First-principles data

C10H13ClN4O in Cc by r2SCAN+rVV10 => quadrupole coupling size (Cl) 66.5 MHz, highest NQR line (Cl) 33.5 MHz
CuMnFeS4 in P4122 by r²SCAN => quadrupole coupling size (Mn) 2.61 MHz, highest NQR line (Mn) 0.782 MHz, field gradient Vzz (Fe) -0.36 ×10²¹ V/m², field gradient's asymmetry (Fe) 0.36